Calculated properties

Compound, System, Functional, Remark, Lower bound on log10(r_uptake on Cu(111) / r_uptake on Ta2O5) at 350 °C
Cu(111) (clean) vs. a-Ta2O5 (4.7 OH nm⁻²), "initial uptake of (cyclopentadienyl)trimethoxohafnium with no inhibitor, precursor partial pressure 10 Pa", transition-state theory on rev-vdW-DF2//r²SCAN+rVV10 (no better than guessing on published processes), "this method missed its lab check on sticking probabilities; first steps on ideal surfaces, not a film's selectivity; one patch of a glass that a learned potential made; the limits are for a further step that takes 1 s or no time; the slab has a lower form; this approach missed its lab check on selectivity", -8.4